First-principles data

β-Si3N4, Cr_Si center, charge -1, spin 3/2, about Cs symmetry, nucleus: Si with 4 N at 1.66 to 1.74 Å, 2.97 Å from the atom with the most spin, mean of 2 alike; PBEsol on HSE06 geometries; Voronoi spin population of the atom 0.029 electrons
amorphous mixed oxide of indium, gallium and zinc in the atomic proportions 2:3:1, O atom (bonded to 2 Ga and 1 Zn; 2.72 Å from the defect) at an O vacancy holding two H (charge 0; as two H on metals; the missing O was bonded to 1 In and 2 Ga; nearest metals Ga at 1.8 Å, In at 2.1 Å, Ga at 2.5 Å, Zn at 3.3 Å and Ga at 3.4 Å); DFT (r2SCAN) (remark: such values missed their lab check; a learned potential made the glass); ¹⁷O quadrupole coupling constant (C_Q) 5.58 MHz; ηQ 0.51